{"compound": "Ti2VC", "space_group": "P63/mmc", "system": "neutral antisite vanadium on the Ti sublattice, 32-atom host supercell, chemical potentials taken from the elemental phases", "method": "DFT (PBEsol)", "remark": "doubtful: the cells may differ in a second way, such as a distortion that only some of them made, so their differences needn't come from the stated change", "energy of formation [eV]": 0.1}
{"compound": "Bi3SbSe6", "space_group": "P21/m", "method": "MACE-MPA-0 (machine-learned potential)", "mean atomic volume [Å³ per atom]": 31}
{"compound": "SnPt2S6", "space_group": "C2/m", "method": "r2SCAN+D3(BJ)", "theoretical electronic band gap [eV]": 1.4}
{"compound": "YSc4AlN6", "space_group": "C2/m", "system": "(100) slab, 14.2 Å thick layer", "method": "DFT (PBEsol)", "remark": "doubtful: the cell's symmetry or starting geometry may have kept it from a lower structure", "theoretical electronic band gap [eV]": 0.0}
{"compound": "Co5CuGa4", "space_group": "P4/mmm", "method": "HSEsol", "theoretical electronic band gap [eV]": 0.0}
{"compound": "Y5CS5", "space_group": "C2/m", "system": "(100) surface, 11.5 Å film", "method": "HSE06 hybrid DFT", "theoretical electronic band gap [eV]": 0.0}
{"compound": "K4Cu2AsSb", "space_group": "Amm2", "method": "r2SCAN meta-GGA", "mean atomic volume [Å³ per atom]": 30}
{"compound": "K2HfH2F4", "space_group": "Amm2", "method": "rSCAN", "remark": "doubtful: it includes the strain energy of another functional's geometry", "ΔE_f [eV per atom]": -2.6}
{"compound": "Ni3Sn4", "space_group": "R-3m", "method": "HSE06 hybrid DFT", "density of states N(E) averaged over approximately E_F ± 0.2 eV [states/eV per atom]": 0.288}
{"compound": "1T-platinum disulfide", "space_group": "P-3m1", "system": "vanadium at the Pt position, x_V = 25%", "method": "HSE06+D3(BJ)", "remark": "doubtful: the moment doesn't fit the electron count, so bands are partly filled on this k-mesh", "theoretical largest E_g near the Fermi energy [eV]": 0.403, "theoretical HOMO-LUMO energy gap ΔE_HL [eV]": 0.000, "net spin magnetic moment per cell [μ_B]": 1.518, "largest atomic spin magnetic moment [μ_B]": 1.705, "measured": "undoped PtS2 (P-3m1): band gap = 0.95 eV (layer-type structure)"}
{"compound": "YRh4Ge2", "space_group": "P42/mnm", "system": "Pt_Rh, 1 out of 16", "method": "DFT (PBEsol)", "density of states N(E) averaged over approximately E_F ± 0.4 eV [states/eV per atom]": 0.656}
{"compound": "hafnium germanate (HfGeO4)", "space_group": "I41/a", "system": "Sr_Hf, 1 out of 4", "method": "HSEsol", "theoretical largest E_g near the Fermi energy [eV]": 4.670, "theoretical HOMO-LUMO energy gap ΔE_HL [eV]": 0.482, "net spin magnetic moment per cell [μ_B]": 2, "largest atomic spin magnetic moment [μ_B]": 0.377}
{"compound": "V3Cr3Ge2", "space_group": "R32", "system": "(10-10) surface, 9.4 Å film", "method": "PET-OMat-S (machine-learned potential)", "surface energy σ [J m-2]": 2.4}
{"compound": "Mg4La5Ag", "space_group": "P4/mmm", "system": "Cu_Ag, 1 out of 4", "method": "r2SCAN+D3(BJ)-ATM", "remark": "doubtful: it includes the strain energy of another functional's geometry", "substitutional energy [eV]": 0.4}
{"compound": "NiAs-type titanium monoselenide", "system": "Ag_Ti, 1 out of 18", "method": "DFT (PBEsol)", "density of states N(E) averaged over approximately E_F ± 0.4 eV [states/eV per atom]": 0.671}
{"compound": "ScBiO3", "space_group": "P21/c", "system": "(001) slab, 15.0 Å thick layer", "method": "r2SCAN meta-GGA", "theoretical electronic band gap [eV]": 3.3}
{"compound": "W2MoS5Te", "space_group": "P3m1", "method": "r2SCAN+rVV10", "theoretical largest E_g near the Fermi energy [eV]": 0.400, "theoretical HOMO-LUMO energy gap ΔE_HL [eV]": 0.400}
{"compound": "LaPdSi", "space_group": "Fdd2", "method": "MACE-MPA-0 (machine-learned potential)", "mean atomic volume [Å³ per atom]": 23}
{"compound": "Cs3AgF4", "space_group": "Immm", "system": "(100) slab, 4.0 Å thick layer", "method": "HSE06 hybrid DFT", "nearest-neighbor distance averaged over all atoms [angstrom]": 2.538, "distance between the top and bottom atomic planes of the slab [angstrom]": 3.793, "shortest interatomic distance [angstrom]": 2.368}
{"compound": "HfSn2Se6", "space_group": "P-3m1", "method": "r2SCAN+D3(BJ)", "cell parameter a [angstrom]": 3.799, "c [angstrom]": 18.70}
{"compound": "Y2In5Sn", "space_group": "Pbam", "system": "neutral O interstitial, 32-atom cell", "method": "r2SCAN meta-GGA", "maximum displacement of a host atom from its unrelaxed position [angstrom]": 0.326}
{"compound": "L12 Ag3In", "system": "Pd_In, 1 out of 8", "method": "r2SCAN+rVV10+SOC", "density of states N(E) averaged over approximately E_F ± 0.4 eV [states/eV per atom]": 0.282}
{"compound": "YbRu2Ge2", "space_group": "I4/mmm", "system": "(100) slab, 6.3 Å thick layer", "method": "DFT (PBEsol)", "theoretical electronic band gap [eV]": 0.0}
{"compound": "Ra2LuSbO6", "space_group": "Fm-3m", "system": "O_i⁰, 30-atom supercell", "method": "r2SCANh", "theoretical HOMO-LUMO energy gap ΔE_HL [eV]": 2.337, "net spin magnetic moment per cell [μ_B]": 2, "largest atomic spin magnetic moment [μ_B]": 1.286}